NH$_{3}$* + F* → NH$_{2}$* + HF* on RhAl(110) (Al/Rh termination) / harmonic transition-state theory on rev-vdW-DF2 (remark: this method missed its lab check on barriers; a lower minimum lies just before the saddle) / log10 of the site-normalized forward rate constant in s⁻¹ at unit coverages, 200 °C: 1.0 / log10 of the site-normalized forward rate constant in s⁻¹ at unit coverages, 300 °C: 2.8 / log10 of the site-normalized forward rate constant in s⁻¹ at unit coverages, 400 °C: 4.1
bare Mo(110) surface, reaction [C6H17N2Si]* + HfCl4 → Cl* + [C6H17N2Si]HfCl3* at a full inhibitor layer of bis(dimethylamino)dimethylsilane (bound by SiMe2(NMe2)2 → SiC6H17N2* + ½ H2; 2.0 per nm²), 1.54 nm² surface unit cell, gas-phase pressure of 10 Pa / transition-state theory on r2SCAN+rVV10 (remark: not checked against measurements; an unconfirmed saddle; with estimated vibrations) / log10 of the pre-exponential factor for the reaction from the adsorbed state in s⁻¹ at 250 °C: 12.5 / log10 of the rate constant from the adsorbed state in s⁻¹ at 250 °C: 5.0
InGaZnO4 (R3m) with Lu on 11.1% of the In sites (1.4×10²¹ cm⁻³), crystal with Ga and Zn in separate layers, periodic array of neutral dopants, at the undoped r2SCAN lattice, no spin-orbit coupling / DFT-r2SCAN (remark: not checked against measurements) / calculated band gap E$_{g}$ of the undoped host: 1.749 eV / calculated gap between occupied and unoccupied bands of the doped supercell at the sampled k-points: 1.877 eV
WClBr2 → WBr2 + Cl (gas phase) / CCSD(T)//ωB97X-D3(BJ) (remark: not checked against measurements) / bond dissociation energy (BDE) at 0 K: 4.36 eV
a-InGaZnO$_{4}$ (low density, 5.53 g/cc), O atom (bonded to 3 In and 1 Zn; 3.80 Å from the defect) at interstitial H (charge +1; as a hydroxyl; nearest metals In at 2.6 Å, In at 2.6 Å, Zn at 2.8 Å, Ga at 3.0 Å and Ga at 3.0 Å) / DFT-r2SCAN (remark: such values missed their lab check; a learned potential made the glass) / ¹⁷O quadrupolar coupling constant C_Q: -1.44 MHz / electric field gradient asymmetry parameter: 0.30
C$_{2}$H$_{6}$ adsorbed on the (0001) face of β-Si$_{3}$N$_{4}$ carrying 6.0 × 10¹⁴ cm⁻² OH and 6.0 × 10¹⁴ cm⁻² NH, molecularly adsorbed at 0.67 per nm² / r2SCAN+rVV10 (remark: the surface is metastable, as it has a lower form) / surface distortion energy: 0.00 eV / adsorbate contribution to the deformation energy: 0.00 eV / adsorbate-slab interaction energy, excluding deformation energies: -0.27 eV / nonlocal correlation contribution to the adsorption energy (dispersion): -0.18 eV
F-covered amorphous HfO$_{2}$ (6.7 F atoms/nm²), reaction Hf(CH3)* + 3 F* → Hf vacancy + HfF3(CH3)(g) at a top Hf atom (originally bonded to 5 F and 1 O), simulation cell with a 1.19 nm² cross-section parallel to the surface / rev-vdW-DF2//r2SCAN+rVV10 (remark: not checked against measurements; one patch of a glass that a learned potential made; the surface is metastable, as it has a lower form) / energy to desorb the etch product: 3.34 eV
alpha-quartz silica in #154, Pd interstitial defect / DFT-r2SCAN / nearest-neighbour distance d$_{NN}$ of Pd (neighbour: O), charge +2: 2.13 Å / nearest-neighbour distance d$_{NN}$ of Pd (neighbour: O), charge +1: 2.13 Å / nearest-neighbour distance d$_{NN}$ of Pd (neighbour: O), charge 0: 2.07 Å / nearest-neighbour distance d$_{NN}$ of Pd (neighbour: Si), charge -1: 2.27 Å / nearest-neighbour distance d$_{NN}$ of Pd (neighbour: Si), charge -2: 2.28 Å
amorphous Ga-Zn oxide (Ga:Zn = 1:2), Ga atom (with a share of the trapped electrons; neighbours O at 1.90, 2.01 and 2.06 Å; nearest metal Zn at 2.57 Å; 1.47 Å from the defect) at an O vacancy (charge 0; the missing O was bonded to 1 Ga and 2 Zn; nearest metals Ga at 1.5 Å, Zn at 1.6 Å, Zn at 2.0 Å, Ga at 3.1 Å and Zn at 3.6 Å) / DFT-r2SCAN (remark: not checked against measurements; a learned potential made the glass; with the core hole its sign may differ) / ΔE$_{B}$(Ga 1s, initial state) with respect to the pristine-film Ga average: 0.45 eV / initial-state ΔBE(Ga 1s) vs. the same atom without the defect: 0.22 eV
fluorinated α-Al2O3(0001), with 15.3 F per nm², ligand transfer F* + BCl3 → Cl* + BFCl2, which hands Cl to a top Al atom (originally bonded to 3 O and 3 F; already with 1 Cl in place of as many F), 1.37 nm² cell / transition-state theory on ωB97M-V//r2SCAN+rVV10 (remark: r2SCAN+rVV10 missed its lab check on barriers; a surface atom is also pulled from its site; the products lie above the transition state) / log10 of the rate constant (s⁻¹) from the adsorbed state at 150 °C: -13.9 / log10 of the rate constant (s⁻¹) from the adsorbed state at 250 °C: -8.8 / log10 of the rate constant (s⁻¹) from the adsorbed state at 350 °C: -5.4
an O vacancy in amorphous In-Ga-Zn oxide (In:Ga:Zn = 4:2:3), 168-atom sample no. 4 / DD-PBE0 + transition-state theory with r2SCAN prefactors (remark: a learned potential made the glass; not checked against measurements) / E$_{a}$ of defect diffusion in charge state +2, 100–400 °C: 1.22 eV / log10 D$_{0}$ (cm²/s), q = +2, 100–400 °C: -2.2
Pt in Fm-3m, W on Pt's site at the coherent twin boundary on (111) / PBEsol on r2SCAN geometries (remark: not checked against measurements; the reference site may not be converged) / ΔE$_{seg}$ (site adjacent to the fault plane, nearest position, negative = segregation favored): -0.061 eV
trimolybdenum silicide (Mo$_{3}$Si) in #223, freestanding 0.43-nm-thick (110)-oriented thin film, thickness 5 atomic layers, two Si-terminated surfaces, T = 300 K, I ∥ [001] / DFT-r2SCAN (remark: not checked against measurements) / ballistic conductance normalised to width: 2.93 G₀/nm / area-specific ballistic conductance G$_{bal}$/A: 0.525 ×10¹⁵ S/m² / ballistic conductance per unit area relative to bulk: 0.636 / conductivity ratio σ/σ$_{bulk}$ assuming equal, constant relaxation times: 0.563
amorphous In-Ga-Zn oxide (In:Ga:Zn = 2:1:3), Zn atom (bonded to 4 O; 3.63 Å from the defect) at an O vacancy (charge 0; the missing O was bonded to 2 In, 1 Ga and 1 Zn; nearest metals In at 1.9 Å, In at 2.2 Å, Ga at 2.4 Å, Zn at 3.0 Å and Zn at 3.4 Å) / LAK on r2SCAN geometries (remark: such values missed their lab check; a learned potential made the glass; includes a lasting rearrangement of the glass; the sign means little, as η is near 1) / ⁶⁷Zn quadrupolar coupling constant C_Q: 13.1 MHz
Cu3 supported on Si(100)-2×1 saturated with OH and H (one of each per dimer, all OH on the same side of the row), lowest-energy isomer identified, without surface reaction / r2SCAN+rVV10 (remark: this method missed its lab check; an atom lies within the surface; rests on an intact structure that is metastable against reacting with the surface; the flat form isn't level) / E/atom above the bulk metal: 1.44 eV / average binding energy per atom of the supported cluster, free-atom reference (positive = bound): 2.69 eV
Ti segregant at the Σ11 (113)[1$\bar{1}$0] STGB in fcc Ir, area per solute atom of 0.86 nm² / DFT-r2SCAN (remark: only its sign was checked against measurements) / Rice-Wang change in cleavage work per impurity atom (negative when embrittling), impurity at its minimum-energy site on either cleaved surface: -0.13 eV / change in ideal work of separation per area, solute in its most stable free-surface site on either side: -0.02 J/m^2
polar orthorhombic Hf$_{0.5}$Zr$_{0.5}$O$_{2}$ (space group 29) with a cation-site Ti fraction of 12.5%, fully relaxed, one Hf$_{14}$Zr$_{14}$Ti$_{4}$O$_{64}$ SQS, uniform shift-across (SA) switching path through Pbcm, O passing through the cation planes / r2SCAN+rVV10 / transition-state cell volume normalised by the number of cation sites: 32.15 Å3 / calculated electronic band gap (at the transition state): 3.5 eV
reaction Ru(Me-amd)(CO)2* → Ru(Me-amd)(CO)* + CO* on Ru(0001), Me-amd: N,N'-dimethylacetamidinate / harmonic transition-state theory on optB88-vdW//rev-vdW-DF2 (remark: the same calculation in rev-vdW-DF2 missed its lab check on barriers) / log₁₀ of the forward rate constant k$_{f}$ (s⁻¹) at 200 °C: 8.4 / log₁₀ of the forward rate constant k$_{f}$ (s⁻¹) at 300 °C: 9.3 / log₁₀ of the forward rate constant k$_{f}$ (s⁻¹) at 400 °C: 9.9 / log10 of the reverse rate coefficient in s⁻¹ per surface site at 300 °C, for unit coverages of the reacting species: 6.5
interstitial B at the coincidence interface of NiAl(110) with Ta-terminated WC-type TaN(0001), A = 1.51 nm² per solute, coincidence lattice of 13:20 surface meshes, azimuthal rotation 16.1°, TaN strained by 1.5% and -0.6% / DFT-r2SCAN (remark: not checked against measurements; an idealized interface, with no sites tried inside the TaN; the host has moments that may be an artifact; the conductor would break within itself first) / E$_{seg}$,FS (interstitial site in bulk NiAl, solute on the TaN fracture surface, negative if favourable): -3.16 eV
an O vacancy near the interface of La-doped HfO2/SiO2 on Si(001), 1.8 Å into the amorphous HfO2 from interface 2, the first interface of SiO2 with HfO2, total charge +1, reaction: H in the O vacancy → the vacancy + H on a nearby anion / HISS + transition-state theory with a kT/h prefactor (remark: one path at one site in one model; the products have a lower arrangement; not checked against measurements) / log10(k$_{rev}$/s⁻¹) with zero-point energy correction at 125 °C: 4.6 / log10(k$_{rev}$/s⁻¹) with zero-point energy correction at 400 °C: 8.3
the reaction SiH2Cl* → SiHCl* + H* on Si-terminated NiSi2(111) / harmonic transition-state theory on rev-vdW-DF2 (remark: this method missed its lab check on barriers) / log₁₀ of the forward rate constant k$_{f}$ (s⁻¹) at 200 °C: 5.0 / log₁₀ of the forward rate constant k$_{f}$ (s⁻¹) at 300 °C: 6.2 / log₁₀ of the forward rate constant k$_{f}$ (s⁻¹) at 400 °C: 7.1 / log10 of the reverse rate coefficient in s⁻¹ per surface site at 300 °C, for unit coverages of the reacting species: 6.9
Cl at the Σ9 (111)/(-1-15)[1-10] asymmetric tilt grain boundary in fcc Cu, substituting for Cu 0.6 Å from the boundary plane, one solute atom per 1.00 nm² / DFT-r2SCAN (remark: this method missed its lab check) / impurity segregation energy with respect to the substitutional position in bulk Cu (negative = attractive): -0.66 eV
amorphous In-Ga oxide (In:Ga = 2:1), O atom (bonded to 2 In and 2 Ga; 2.93 Å from the defect) at an O vacancy (charge +2; the missing O was bonded to 2 In and 2 Ga; nearest metals Ga at 2.2 Å, In at 2.6 Å, In at 2.7 Å, Ga at 2.7 Å and Ga at 3.4 Å) / HSE06 on r2SCAN geometries (remark: such values missed their lab check; a learned potential made the glass) / ¹⁷O quadrupolar coupling constant C_Q: -3.05 MHz
3C-SiC in F-43m, Te on C's site, charge +1, 1 unpaired electron / DFT-PBEsol / on-site IFC of Te (isotropic): 23.4 eV/Å²